Calculated properties

PBEsol on r²SCAN geometries gives an additional Ca atom in carbon-doped oxide (SiCOH) with one methyl per Si atom (Fermi level at mid-gap) (remark: not checked against measurements; the glass is a bond-switching model) a most stable charge state of 2 e.
dielectric-dependent range-separated hybrid r²SCAN predicts that aluminum on the boron site in freestanding monolayer h-BN (remark: the conduction band edge is a weakly bound state; such values missed their lab check) has a transition level below conduction band (0/-1) of 1.82 eV.
r²SCAN+rVV10 predicts that SiH2 adsorbed on Si(111), with one H on each top Si atom (coverage 0.87 per nm², reacted: SiH3 (with H from the surface, on Si)) has a shortest bond from adsorbate Si to surface Si of 2.34 Å and a shortest bond from adsorbate Si to surface H of 1.49 Å.
harmonic transition-state theory on rev-vdW-DF2 predicts that the reaction Rh(acac)(cod)* → Rh(cyclo[CH2CH2CHCHCH2CHCHCH])(acac)* + H* on Rh(111) precovered with 1.3 acac per nm² (1.57 nm² cell, acac: acetylacetonate, cod: 1,5-cyclooctadiene) (remark: this method missed its lab check on clean surfaces' barriers; may be too fast, as any rise to the separated fragments isn't counted) has a log10 of the forward rate constant in s⁻¹ (200 °C) of 6.0, a log10 of the forward rate constant in s⁻¹ (300 °C) of 7.2 and a log10 of the forward rate constant in s⁻¹ (400 °C) of 8.0.
HSE06//r²SCAN+rVV10 gives the removal of one surface atom as SiO(g) on Si₀.₅Ge₀.₅(100) with 6.5 O atoms per nm² adsorbed onto its 2×1 phase of doubly H-occupied dimers (one H on each atom) (1.23 nm² cell) (remark: not checked against measurements; a rebuilt layer, which a real surface needn't reach; an upper bound; one random arrangement of the alloy) a removal energy (at the easiest site found, with any ligands taken from the surface) of 3.89 eV.
B3LYP-D4/C-PCM gives the third transition state in the aqueous cleavage of the Si-N bond of Si(OSiH3)2(NH2)-NHSiH3 (a cluster model of silicon oxynitride) by OH⁻ (3 further explicit waters, etchant at 1 mol/L, associative path; at this point: Si-N breaks) a Si-N distance (bond to the leaving group) of 2.459 Å and a magnitude of the imaginary frequency of 117 cm-1.
r²SCAN gives an Al substitutional on Zn in ZnGaInO₄ (space group #10) (Ga and Zn ordered in rows, charge +1) a Bader charge of O (mean over 4 atoms 1.8 Å from the defect's centre) of -1.44 e, a Bader charge of O (one atom 2.2 Å from the defect's centre) of -1.34 e, a Bader charge of Ga (mean over 6 atoms 3.3 Å from the defect's centre) of 1.93 e, a Bader charge of Zn (mean over 3 atoms 3.3 Å from the defect's centre) of 1.33 e, a Bader charge of In (one atom 3.5 Å from the defect's centre) of 1.94 e and a Bader charge of O (mean over 2 atoms 3.9 Å from the defect's centre) of -1.30 e.
r²SCAN+rVV10 predicts that single-layer GeSe with the SnS-type structure (at -2% strain along the armchair axis with the other axis held, in a form with the polar displacement turned along the zigzag axis, on the polar form's lattice) (remark: not checked against measurements; the gap closes away from the polar form, so it's sensitive to the k-mesh) has an energy relative to the polar form of 438.31 meV per 4-atom cell.
ωB97M-V/SMD//B3LYP-D4 gives the cleavage of the Ge–O bond by aqueous OH⁻ in the Ge(OH)F₂-OGe(OH)₃ cluster model of GeO₂ (3 further explicit waters, etchant at 1 mol/L, associative path) (remark: this method missed its lab check) an electronic energy of the third intermediate relative to the separated reactants (adduct) of -199.3 kJ/mol, an electronic energy of the fourth transition state relative to the separated reactants (Ge-O forms) of -156.8 kJ/mol, an electronic energy of the fourth intermediate relative to the separated reactants (adduct) of -174.0 kJ/mol, an electronic energy of the fifth transition state relative to the separated reactants (2 H transfers) of -136.0 kJ/mol, an electronic energy of the fifth intermediate relative to the separated reactants (adduct) of -159.7 kJ/mol and an electronic energy of the sixth transition state relative to the separated reactants (Ge-O breaks) of -162.1 kJ/mol.
a mean-field microkinetic model on optB88-vdW//rev-vdW-DF2 (worse than guessing on published processes) predicts that thermal ALD of RhSi on Si-terminated MnP-type RhSi(011) (axes b < a < c) from Rh(acac)(CO)2, then SiH3CH3 (doses: 10 Pa for 2 s then 100 Pa for 10 s, with 5 s purges, acac: acetylacetonate) (remark: this model missed its lab check; growth from the precursor alone may be false; the precursor already loosens a ligand as it lands; the model has no sink for the precursor's carbon, so any that stays limits growth; no growth of RhSi, with solid C favoured; that may be false, as this functional puts deposition too far uphill) has a net Rh growth per cycle (200 °C) of 0.00 atoms/nm² and a net Si growth per cycle (200 °C) of 0.020 atoms/nm².
HSE gives OsHfSi (space group #46) (r2SCAN structure, axes c < a < b) a mean Fermi velocity of 4.60 ×10⁵ m/s.
rev-vdW-DF2 gives interstitial tellurium within the layer of free-standing single-layer 2H-MoTe₂ (remark: such values missed their lab check) a transition level above valence band (+2/+1) of -0.27 eV, a transition level below conduction band (+2/+1) of 1.37 eV and a transition level relative to the vacuum level (+2/+1) of -5.35 eV.
PBE0-D3(BJ)//ωB97X-D3(BJ) predicts that the gas-phase ion-pair formation e⁻ + As(tBu)Cl2 → As(tBu)Cl⁺ + Cl⁻ + e⁻ (remark: not checked against measurements) has a thermochemical threshold energy at 0 K of 7.60 eV.
LAK on r²SCAN geometries gives an O atom (bonded to 1 In, 1 Ga and 1 Zn; 2.94 Å from the defect) at interstitial H (charge -1; as H on metal; nearest metals Zn at 1.7 Å, In at 1.9 Å, Ga at 2.9 Å, Zn at 3.4 Å and Zn at 3.5 Å) in amorphous indium gallium zinc oxide with an atomic ratio of In:Ga:Zn = 1:1:2 (remark: such values missed their lab check; a learned potential made the glass; usually not the lowest form at this charge) a quadrupole coupling C_Q of ¹⁷O of 5.00 MHz.
r²SCAN+rVV10 gives one Cu atom on free-standing monolayer 1H-MoS2 with two S vacancies, one in each face and as close as they can be (at the transition state for passing through) a distance from the sheet's mid-plane of 0.00 Å, a Bader charge of Cu of -0.49 e, a Hirshfeld moment of Cu of 0.02 μB, a net spin moment of 1 μB, a shortest Cu-Mo distance of 2.17 Å and a deformation energy of the sheet of 3.24 eV.
CCSD(T)//ωB97X-D3(BJ) gives electron-impact ion-pair formation from gas-phase Sr(O₂CH) giving Sr⁺ + O₂CH⁻ (remark: not checked against measurements) a thermochemical threshold energy at 0 K of 6.90 eV.
HSE06 on r²SCAN geometries gives a Ga atom (bonded to 5 O; 3.66 Å from the defect) at interstitial H (charge +1; as a hydroxyl; nearest metals Zn at 2.4 Å, Ga at 2.6 Å, Ga at 2.6 Å, Zn at 2.8 Å and Zn at 2.8 Å) in a-GaZnO (Ga:Zn = 5:1) (remark: such values missed their lab check; a learned potential made the glass; the sign means little, as η is near 1) a quadrupole coupling C_Q of ⁷¹Ga of -8.1 MHz.
LDA gives w-Al₀.₇₅Sc₀.₂₅N:Y with Y at 8.33% of cation sites ((0001) film at 0% biaxial strain, one quasi-random Al32Sc12Y4N48 cell) (remark: not checked against measurements) a static permittivity perpendicular to c (at fixed strain) of 10.08 and a static permittivity along c (at fixed strain) of 14.00.
r²SCAN predicts that Sn-doped InP (F-43m, 7.3×10²⁰ cm⁻³, 3.7% of In sites substituted) (periodic array of neutral dopants, at the undoped r2SCAN+rVV10 lattice, no spin-orbit coupling) (remark: the same calculation in HSE06 missed its lab check) has a calculated change in the band gap on doping (between the host-like band edges) of -0.121 eV.
r²SCAN+rVV10 predicts that a C atom (bonded to 3 H and C; 4.5 Å above the adsorbate-free surface's top heavy atom) of intact adsorbed acetylacetone (enol) on (2×2)-O/Ru(0001) (0.25 ML, hcp hollow) (coverage 0.99 per nm²) has a bond length C-H of 1.09 Å and a bond length C-C of 1.49 Å.
r²SCAN gives a near-interfacial Si DB (back bonds to 2 O and 1 Si) in the SiO₂/Si₀.₇₅Ge₀.₂₅(110) structure with Si₀.₇₅Ge₀.₂₅ constrained in-plane to the Si lattice (1.4 Å into the amorphous SiO2 from interface 1, total charge 0, reaction: Si• + H2 → Si-H + H) (remark: one path at one site in one model; the released atom ends up bonded, not free; only H's modes are counted; the same calculation in HSE06 missed its lab check) a zero-point correction to the forward barrier (with hydrogen) of -0.109 eV, a zero-point correction to the forward barrier (with deuterium) of -0.077 eV, a zero-point correction to the reverse barrier (with hydrogen) of -0.131 eV, a zero-point correction to the reverse barrier (with deuterium) of -0.093 eV, a zero-point correction to the reaction energy (with hydrogen) of 0.022 eV and a zero-point correction to the reaction energy (with deuterium) of 0.016 eV.
HSE06-D3(BJ)//r²SCAN+rVV10 gives the reaction [C2H5S]* + HfCp(NMe2)3 → NMe2* + [C2H5S]Hf(C5H5)(NMe2)2 (HfCp(NMe2)3 = (cyclopentadienyl)tris(dimethylamido)hafnium) at a full inhibitor layer of ethanethiol (bound by EtSH + OH* → C2H5S* + H2O; 3.3 per nm²) on amorphous HfO₂ surface bearing 6.7 OH groups per nm² (1.19 nm² cell) (remark: not checked against measurements; one patch of a glass that a learned potential made; the separated products may be too high) a reaction energy (from the separated reactants to the separated products) of 0.07 eV.
r²SCAN+rVV10 gives zincblende Al₀.₈₃Sc₀.₁₇N with 16.7% Lu cation substitution (stress-free, one quasi-random Al32Sc8Lu8N48 cell) (remark: not checked against measurements) a lattice constant a of 4.569 Å.
PBEsol on r²SCAN+rVV10 geometries gives a (001) superlattice of rutile TiO2 and ZrO2 (1 and 3 cation planes in turn, stress-free, space group Cmmm, the ideal rutile cell's axes a ≤ b) (remark: not checked against measurements) a mean Born effective charge of Zr along a of 5.72 e, a mean Born effective charge of Zr along b of 5.72 e, a mean Born effective charge of Zr along c of 6.72 e, a mean Born effective charge of Ti along a of 6.01 e, a mean Born effective charge of Ti along b of 6.01 e and a mean Born effective charge of Ti along c of 6.76 e.